Calculated properties

Task: estimate the HSE06 on r2SCAN geometries result for Mn on Si's site at the perfect 60° dislocation in Si (space group Fd-3m) (Burgers vector 1/2⟨110⟩, line along ⟨110⟩, glide plane (111), core structure: glide set, with a 5/7 ring and its core atoms paired along the line, one defect per 15.4 Å of line) (remark: not checked against measurements).
Answer: charge transition level ε(-1/-2) in the bulk, relative to the VBM 1.00 eV